1. cesium iodide (CsI4) in P21/c, (100) surface plane, terminated by a half layer of I over a half layer of I and I, from the bulk band edges: r2SCAN+rVV10 EA 4.22 eV
2. Si2N2O in Cmc21, C on N's site next to a vacancy of N: r2SCAN (remark: C_N–v_N can rearrange into a lower defect) (2+/3+) thermodynamic transition level above the valence band edge -0.26 eV, (2−/−) thermodynamic transition level above the valence band edge 3.89 eV
3. Au3SbS3 in R3c, V_Sb defect, in the growth environment that most promotes this defect: r2SCAN with HSE06 band edges formation energy in the +2 charge state with the Fermi level at the valence band maximum 2.23 eV, formation energy in the +1 charge state with the Fermi level at the valence band maximum 1.84 eV, formation energy in the -1 charge state with the Fermi level at the valence band maximum 3.15 eV, formation energy in the -2 charge state with the Fermi level at the valence band maximum 4.47 eV, formation energy in the -3 charge state with the Fermi level at the valence band maximum 5.83 eV
4. monoclinic hafnium dioxide in P21/c, F_O-Ba_Hf pair: HSE06 (remark: the host may rearrange around Ba_Hf–F_O(+1)) μ_spin(q = +1) 0 μB
5. monoclinic gallia, Ti_Ga-Be_Ga pair: r2SCAN (remark: the host may rearrange around Be_Ga–Ti_Ga(+2)) pair binding energy (Be_Ga^+ + Ti_Ga^+ ⇌ (Be_Ga-Ti_Ga)^2+, > 0 is attractive) -0.13 eV
6. strontium calcium phosphide (Sr2CaP4) in Fdd2, neutral V_Sr defect, Sr-rich: r2SCAN+rVV10 formation energy 4.73 eV
7. NbSe2Cl2 in P-1, F_Cl defect, Wyckoff site 2i, x = 0.16, y = 0.99, z = 0.78: r2SCAN+rVV10 with HSE06 band edges (remark: further charges may be stable) number of unpaired electrons (q = +1) 1, number of unpaired electrons (q = 0) 0.00
8. Yb2O2(CN2) in P-3m1, (10-10) surface, ending in half a plane of CN2 over YbO: r2SCAN average surface stress (fxx + fyy)/2 (positive in tension) 0.0 N/m
9. SnS1−xTex (x = 0.75) in Pnma, random alloy: r2SCAN+rVV10 mixing enthalpy 20.0 meV/atom, alloy interaction parameter 0.214 eV per shared site, crystallographic density Dx 6.03 g/cm³, relative volume deviation from Vegard's law 1.5 %
10. AgIn(Se1−xSx)2 (x = 0.104) in I-42d, random alloy: HSE06 theoretical energy band gap 0.99 eV
11. (100)-oriented Co2Si-type distrontium germanide surface, terminated by Sr over Sr, from the bulk band edges: r2SCAN E_vac − E_VBM 2.29 eV
12. HgIn4As4Se in R3m, Se_As defect, position 3a, x/a = 0, y/b = 0, z/c = 0.05: r2SCAN+rVV10 with HSE06 band edges (remark: Its formation energy is below zero at every Fermi level, so either the crystal takes up this defect in bulk, or a competing phase that would limit it isn't listed) (0/+) thermodynamic transition level above the valence band edge 0.30 eV, (0/+) thermodynamic transition level below the conduction band edge 0.00 eV